Ta₃HfC₂ (P6₃/mmc), neutral point defect Taᵢ, pure-element reservoirs, 48-atom supercell | r2SCAN+rVV10 | formation energy: 6.63 eV
In₅As₂Sb₃ (Cm), neutral point defect Hᵢ, pure-element reservoirs, 30-atom supercell | PBEsol+D3(BJ) (remark: doubtful: it includes the strain energy of another functional's geometry) | formation energy: 0.94 eV
Rb3MnH5 (I4/mcm), neutral Mn vacancy, 36-atom cell, from the pure elements | LDA (remark: not the ground state; doubtful: it includes the strain energy of another functional's geometry) | formation energy: -0.64 eV
Sn₃Rh₄Sb (Pm), neutral point defect V_Sb, pure-element reservoirs, 32-atom supercell | vdW-DF-C09 (remark: doubtful: it includes the strain energy of another functional's geometry) | formation energy: 4.00 eV
La5Pb3Se (P63/mcm), neutral Se-on-Pb antisite, 36-atom cell, from the pure elements | r²SCAN | formation energy: -1.48 eV
Zn₄SeTe₃ (P3m1), neutral point defect Te_Se, pure-element reservoirs, 32-atom supercell | PET-OMat-S+D3(BJ) (machine-learned potential) | formation energy: 0.40 eV
AlK₂H₅ (P4/mmm), neutral point defect V_H (1-fold site), pure-element reservoirs, 32-atom supercell | r²SCAN | formation energy: 1.35 eV
Mo6IrCu (Pm-3), neutral Mo vacancy, 32-atom cell, from the pure elements | PET-OMat-S (machine-learned potential) | formation energy: 2.58 eV
TiWNb₂C₄ (R3m), neutral point defect V_C (next to 6 Nb), pure-element reservoirs, 32-atom supercell | r2SCAN+SOC (remark: doubtful: it includes the strain energy of another functional's geometry) | formation energy: 0.45 eV
ScAuIn5 (P4/mmm), neutral In vacancy (12-fold site), 28-atom cell, from the pure elements | PBEsol | formation energy: 0.10 eV
InScYN₃ (P2/m), neutral point defect In_Y, pure-element reservoirs, 24-atom supercell | r²SCAN | formation energy: 4.02 eV
AlMg₆O₈ (Fm3̄m), neutral point defect V_O (5-fold site), pure-element reservoirs, 60-atom supercell | HSE06 (remark: doubtful: it includes the strain energy of another functional's geometry) | formation energy: -1.50 eV